First-principles data

formula & symmetry & case & functional & remark & result \\
\hline
O vacancy with added H near the amorphous SiO2/amorphous InGaZnO4 interface & - & 6.4 Å into the amorphous InGaZnO4 from interface 1 & r²SCAN & one site in one model; the defect moves or rebonds away from this site; a lower structure may be missing; the passivant doesn't stay bonded at the defect; includes a wider rearrangement of the stack; an unsure charge correction; its depth differs with its charge; not checked against measurements & reaction energy for defect passivation using H2 molecules as source or sink of atoms, Fermi level at the middle of the amorphous InGaZnO4 band gap (exothermic negative) -1.24 eV \\
amorphous indium gallium oxide with an atomic In:Ga ratio of 3:1 & - & O atom (bonded to 4 In; 3.19 Å from the defect) at an O vacancy holding one H (charge -1; as H on metal; the missing O was bonded to 4 In; nearest metals In at 1.7 Å, In at 2.3 Å, In at 2.4 Å, In at 2.7 Å and In at 3.2 Å) & r²SCAN & not checked against measurements; a learned potential made the glass; it may ionize in a larger cell; metals trap two of the electrons, and in HSE06 such forms are almost never as stable as charge +1; without the cell's charged background, about 0.2 eV higher per unit of positive charge; with the core hole its sign may differ & initial-state O 1s core-level shift (CLS) from the mean O binding energy in the defect-free film 0.06 eV; initial-state ΔBE(O 1s) vs. the same atom without the defect 0.06 eV \\
SiH4 on Me-amd-precovered Ru(10-15) (2.4 Me-amd/nm²) & - & 1.69 nm² cell, Me-amd: N,N'-dimethylacetamidinate & RPBE//rev-vdW-DF2 & the same calculation in rev-vdW-DF2 missed its lab check on clean surfaces; an adsorbed state may be short-lived; only a state on top of the layer, and a chemisorbed one may have been missed; it may split as it lands & adsorption energy ΔE_ads (exothermic negative) 0.30 eV \\
zinc-blende ZnSe & F-43m & Se on Zn's site, net spin 0 μB at charge 0 and 1 μB at charge -1 & r²SCAN & a lower electronic state was found; one vibration describes it poorly; from an extrapolated curve; such barriers missed their lab check, and real ones can be far lower & E_b (Marcus), electron capture, q = 0 0.09 eV; classical h⁺ capture barrier (CCD curve crossing, q_initial = -1) 0.21 eV; non-radiative hole-capture barrier by Marcus theory, starting from charge state -1 0.09 eV \\
clean W(100) & - & one impact of a neutral 25 eV He atom, incident along the normal, on a line that passes 0.90 Å from W at the top and 1.31 Å from W 1.5 Å below the top, slab at 0 K & r2SCAN molecular dynamics & not checked against measurements; one trajectory, not a mean & relaxed depth of the He that stays, relative to the highest host atom, positive downward 6.3 Å; distance from the He that stays to the nearest W atom (after relaxing) 1.86 Å; number of original slab bonds still broken between the remaining atoms after relaxation 0.00 \\
a-InGaZnO (In:Ga:Zn = 10:1:1) & - & O atom (neighbours Ga at 1.89 Å (which has 3 O), In at 2.14 Å (5 O), In at 2.29 Å (5 O), In at 2.29 Å (6 O); 2.27 Å from the defect) at an O vacancy (charge 0; the missing O was bonded to 2 In and 1 Ga; nearest metals Ga at 1.5 Å, In at 1.6 Å, In at 2.3 Å, In at 3.2 Å and In at 3.5 Å) & LAK ΔSCF on r2SCAN geometries & not checked against measurements; a learned potential made the glass & O 1s core-level binding energy shift relative to the O average in the defect-free film 0.63 eV \\
GaN (gallium mononitride) & - & Al-vacancy pair (Al_Ga–V_N), net spin 1 μB at charge +2 and 0 μB at charge +1 & HSE & one charge is never the lowest (negative U); the pair isn't bound at some charges; such barriers missed their lab check, and real ones can be far lower & E_b (Marcus), electron capture, q = +2 0.95 eV; classical h⁺ capture barrier (CCD curve crossing, q_initial = +1) 0.05 eV; non-radiative hole-capture barrier by Marcus theory, starting from charge state +1 0.06 eV \\
O diffusion along the coincidence interface of Cu(111) with N-terminated wurtzite AlN(000-1) & - & matched at 13:9 surface cells, rotated by 13.9°, AlN strained by -2.2% and -2.2% & GGA-PBEsol & the same calculation in r2SCAN missed its lab check; an idealized interface; some host atoms leave their sites in the lowest form; the cell's two interfaces act on each other across the thin layer & segregation energy from the Cu lattice interior, most stable bulk site as reference (negative = stable segregation) -1.06 eV \\
trigonal Ni2Al3 intermetallic & P-3m1 & La replacing Ni (La_Ni), rich limits set by the pure elements or spontaneous vacancies, ignoring other compounds & r²SCAN & not checked against measurements & dissolution energy of La from bulk La (Ni-rich) 3.14 eV; dissolution energy of La from bulk La (Al-rich) 1.54 eV \\
extra Ir atom in low-density amorphous SiO2 & - & charge +2, Fermi level at mid-gap, mean over cells' lowest sites & r2SCAN+rVV10 on r2SCAN geometries & not checked against measurements; the glass is a bond-switching model & insertion energy relative to bulk Ir 8.01 eV; E_sol vs. isolated Ir atom 0.44 eV \\
gas-phase dissociative electron attachment e⁻ + LaCp2(SiH3) → LaCp(SiH3) + Cp⁻ & - & - & B2GP-PLYP-D3(BJ)//ωB97X-D3(BJ) & not checked against measurements & thermodynamic threshold (T = 0 K) 2.80 eV \\
gaseous TaI & - & name: tantalum monoiodide & G0W0@ωB97X-D3(BJ)//ωB97X-D3(BJ) & not checked against measurements; a ground state's spin is unsure & binding energy of occupied level 1 counted down from the HOMO, degenerate levels counted once 7.2 eV; binding energy of occupied level 2 counted down from the HOMO, degenerate levels counted once 7.3 eV; binding energy of occupied level 3 counted down from the HOMO, degenerate levels counted once 8.3 eV; binding energy of occupied level 4 counted down from the HOMO, degenerate levels counted once 9.8 eV; binding energy of occupied level 5 counted down from the HOMO, degenerate levels counted once 10.1 eV; binding energy of occupied level 6 counted down from the HOMO, degenerate levels counted once 10.8 eV \\
a-Si:H (10% H, H12Si108 cell) & - & reaction Si-H + HBr → Si-Br + H2 of one molecule with one Si-H bond, at one 1.5 Å bond picked for a low product, with the attacked Si bonded to 1 H and 3 Si, and the leaving H to 1 Si & r2SCAN on r2SCAN+rVV10 geometries & not checked against measurements; a learned potential made the glass; some cells of the glass have a lower form & reactant complex energy with respect to the isolated molecule and the empty glass 0.61 eV \\
monoclinic zirconium(IV) oxide & P21/c & Ge-N pair (Ge_Zr–N_O), in its lowest form at each charge & DD-r2SCAN & not checked against measurements & lowest of the three principal elastic dipole components, charge +3, Fermi level pinned to the VBM (positive = lattice dilation) -3.6 eV; middle eigenvalue of the elastic dipole tensor, charge state +3, E_F at the valence band maximum (positive for lattice expansion) 2.7 eV; maximum eigenvalue of the elastic dipole tensor P_ij for q = +3 and E_F = E_VBM (positive = expansive) 6.1 eV \\
trigonal W2C (tungsten hemicarbide) & P-31m & Cd diffusion by exchange with a vacancy, on W's site, paired with a vacancy of W & PBEsol on r2SCAN geometries & not checked against measurements & impurity–vacancy binding energy (positive if attractive) 0.48 eV \\
cubic ordered Mg0.125Zn0.875Se & F-43m & Re replacing Mg (Re_Mg), an ordered alloy & HSE & - & closest rhenium–selenium distance, charge state +3 2.35 Å; rhenium displacement from the lattice site in the +3 charge state 0.02 Å; closest rhenium–selenium distance, charge state +2 2.37 Å; rhenium displacement from the lattice site in the +2 charge state 0.02 Å; closest rhenium–selenium distance, charge state +1 2.40 Å; rhenium displacement from the lattice site in the +1 charge state 0.01 Å \\
amorphous gallium zinc oxide with an atomic Ga:Zn ratio of 1:2 & - & Zn atom (bonded to 4 O; 3.38 Å from the defect) at an O vacancy holding two H (charge +2; as one H on metal and a hydroxyl; the missing O was bonded to 4 Zn; nearest metals Zn at 1.8 Å, Zn at 1.9 Å, Zn at 2.1 Å, Zn at 2.4 Å and Zn at 3.4 Å) & HSE06 on r2SCAN geometries & such values missed their lab check; a learned potential made the glass; the sign means little, as η is near 1 & C_Q(⁶⁷Zn) 16.1 MHz \\
amorphous indium zinc oxide with an atomic In:Zn ratio of 1:2 & - & In atom (bonded to 6 O; 3.47 Å from the defect) at an O vacancy holding one H (charge +1; as H on metal; the missing O was bonded to 4 Zn; nearest metals Zn at 1.9 Å, Zn at 1.9 Å, Zn at 2.0 Å, Zn at 2.5 Å and Zn at 3.5 Å) & HSE06 on r2SCAN geometries & such values missed their lab check, which had only other elements; a learned potential made the glass; the sign means little, as η is near 1 & ¹¹⁵In NMR quadrupolar coupling parameter C_Q -234 MHz \\
monoclinic HfO2 & P21/c & In on Hf's site next to interstitial Li, charge -1, spin 1/2, about C1 symmetry, nucleus: Hf with 7 O at 2.04 to 2.24 Å, 3.6 Å from the atom with the most spin & PBEsol on HSE06 geometries & this charge is never the stable one & atomic spin population (Voronoi partitioning) 0.013 electrons \\
a-InGaZnO (In:Ga:Zn = 2:3:1) & - & O atom (bonded to 1 In and 2 Ga at 1.84 to 2.20 Å), defect-free, quenched sample 8 & LAK on r2SCAN geometries & such values missed their lab check; a learned potential made the glass & ¹⁷O quadrupole coupling C_Q (eQV_zz/h) 5.67 MHz \\
PtSSe/PtSe2 heterobilayer, PtSSe top layer (S-Pt-Se from below) offset by 5/6 of the cell's long diagonal from AbC CbA stacking & - & sites lettered from the bottom, anions in capitals, strained to a common lattice, AbC AcB is at 1/3 & r2SCAN+rVV10 & not checked against measurements & stacking energy with respect to AbC AcB 71.21 meV per unit cell; van der Waals gap (distance between facing atomic planes) 3.409 Å; Δφ (electrostatic potential in vacuum, above minus below) 578.0 mV \\
(2×1)-reconstructed Si(100) surface with each dimer atom capped by a single H & - & etch step (*Si)2(*SiH)Si• + Br2(g) → (*Si)2(*SiH)SiBr + Br(g) (the dangling bond taking Br from Br2), 1.18 nm² cell & RPBE//r2SCAN+rVV10 & r2SCAN+rVV10 missed its lab check on barriers; no saddle was found; semilocal DFT tends to lower or remove radicals' barriers & max(E_later − E_earlier) over all pairs of states on the reaction pathway, desorption included 0.24 eV \\
rutile TiO2, clean (110) surface & - & ordered monolayer of the phosphonic acid C7H9O3P (R-PO(OH)2 → RPO3H* + H*, R = benzyl, H* on a surface anion) & rev-vdW-DF2 & not checked against measurements; sensitive to the slab's thickness; a small difference, which magnifies errors; at one density or more, not every molecule is bonded to the surface; at one density or more, protons moved, so the layer isn't quite the equation's product & differential reaction energy per molecule from 3.49 to 5.23 molecules/nm² (negative = favorable) -0.8 eV \\
(2×1) phase of Cl-covered Ge(001) & - & reaction SiH2(g) + Cl* → SiH2Cl* (insertion in a surface bond) at a surface Sn atom next to Ge, 2.56 nm² cell & HSE06-D3(BJ)//r2SCAN+rVV10 & not checked against measurements; a lower path may exist; a structure isn't fully relaxed & energy of the transition state above the separated reactants -1.66 eV \\
beta-trisilicon tetranitride & - & B-Si pair (B_Si–Si_N), on the N site with 3 Si neighbours at a mean 1.73 Å, net spin 1 μB at charge +1 and 0 μB at charge 0 & HSE & the same atoms are lower as another defect; such values missed their lab check & reorganization energy in charge state +1, from the optimized geometry of charge state 0 0.93 eV; Huang–Rhys factor on the q = +1 potential energy surface, starting from the q = 0 structure 12; effective phonon frequency ħΩ for charge state +1 in the +1/0 configuration coordinate diagram 69 meV; reorganization energy in charge state 0, from the optimized geometry of charge state +1 1.06 eV; Huang–Rhys factor on the q = 0 potential energy surface, starting from the q = +1 structure 12; effective phonon frequency ħΩ for charge state 0 in the +1/0 configuration coordinate diagram 84 meV \\
cubic TiN (titanium(III) nitride) & Fm-3m & open step edge running parallel to [11-2] on Ti-terminated (111) terraces, unreconstructed, one layer high, from the vicinal (375) surface with terraces 7.4 Å wide, second lowest-energy edge termination in PBEsol at midway chemical potentials, whose least coordinated atom is Ti with 2 neighbours, stoichiometric & GGA-PBEsol & - & decrease in step formation energy per step period upon structural relaxation 364 meV; number of extra broken bonds per step period relative to the terraces (2.53 Å cutoff) 2; unit cell length along the step edge 5.16 Å; h_step 2.43 Å \\
α-cristobalite SiO2(101) with 4.9 single silanols per nm² & - & band of the Si-O stretch of OH bonded to Si (mixed with the motion of the slab's own bonds; 3 modes per cell) at the reacting site after the step Ga-O-H* + HfCl4 → Ga-O-HfCl3* + HCl (earlier: GaMe3 binds at O-H and loses Me as CH4, then H2O replaces the grafted group's Me with OH, releasing CH4 (twice)), 1.6 nm² cell & rev-vdW-DF2 & not checked against measurements; the product may have lower forms & surface-normal component of the infrared intensity per cell 92 km/mol \\
rhombohedral YOF & R-3m & Re on Y's site & DD-RSH-CAM & a charge may not be stable & spectral width of the emission at room temperature (h⁺ capture, initial q = +1) 0.94 eV \\
gaseous Cr(PF3) & - & name: (trifluorophosphine)chromium & G0W0@ωB97X-D3(BJ)//ωB97X-D3(BJ) & not checked against measurements & binding energy of occupied level 1 counted down from the HOMO, degenerate levels counted once 6.2 eV; binding energy of occupied level 2 counted down from the HOMO, degenerate levels counted once 7.8 eV; binding energy of occupied level 3 counted down from the HOMO, degenerate levels counted once 7.9 eV; binding energy of occupied level 4 counted down from the HOMO, degenerate levels counted once 12.8 eV; binding energy of occupied level 5 counted down from the HOMO, degenerate levels counted once 13.3 eV; binding energy of occupied level 6 counted down from the HOMO, degenerate levels counted once 16.3 eV \\
trigonal Ta2N (tantalum heminitride) & P-3m1 & freestanding [0001]-oriented nanowire, 0.65 nm in diameter,, 12 atoms per repeat, as Ta8N4, 300 K, current along the wire & RPBE on rescaled r2SCAN geometries & not checked against measurements; another spin state competes & Sharvin conductance 1.68 G₀; ballistic conductance normalised to cross-sectional area 0.390 ×10¹⁵ S/m²; bulk-normalized ballistic conductance per area 0.437; conductivity normalised by its bulk value at the same constant τ 0.0751; majority-spin fraction of the ballistic conductance 70 % \\
IrO2 & P42/mnm & interstitial Ga & optB86b-vdW on r2SCAN geometries & not checked against measurements & heat of solution of Ga from bulk gallium 2.31 eV \\
Pb-substituted perovskite CaTiO3 (6 Pb on Ca sites per 8 formula units) & - & one quasi-random cell, stress-free & DFT-LDA & not checked against measurements; functionals give different forms of the perovskite cell & total energy relative to the perovskite end members (0.25 CaTiO3 + 0.75 PbTiO3) 76.9 meV per formula unit \\